{"formula": "splitting of H2* into 2 H* on Al-terminated Al3Ta(110) with I precoverage of 2.9 per nm²", "case": "surface cell area 1.4 nm²", "xc": "optB88-vdW//rev-vdW-DF2", "remark": "not checked against measurements", "reaction energy at infinite separation of the adsorbed species [eV]": -0.43}
{"formula": "the reaction cyclo[CH(O)CHCHCHCH]* + O* → cyclo[CCHCH(O)CHCH]* + OH* on Ir(100)", "xc": "r2SCAN+rVV10//rev-vdW-DF2", "remark": "not checked against measurements", "reaction energy at infinite separation of the adsorbed species [eV]": 0.23}
{"formula": "As2Se3 glass", "case": "reaction Se-Se + H2 → Se-H + H-Se of one molecule with one Se-Se bond, one bond chosen as typical (2.36 Å), attacked Se coordinated by 1 Se and 1 As, leaving Se by 1 Se and 1 As, angle to the bond 108°", "xc": "r2SCAN+rVV10", "remark": "this method missed its lab check on reaction energies; a learned potential made the glass", "energy of the product minus that of the free molecule plus the empty glass [eV]": 0.15}
{"formula": "Si(100)-(2×1) surface with every surface dimer terminated by one H per atom", "case": "etch step (*Si)2(*SiH)SiCl + Cl(g) → (*Si)(*SiH)SiCl2 + *Si• (Cl• breaking the Si-Si back bond), 1.18 nm² surface cell", "xc": "rev-vdW-DF2//r2SCAN+rVV10", "remark": "not checked against measurements; without the halogen atom's spin-orbit coupling", "ΔE_rxn (separated reactants → product) [eV]": -1.65}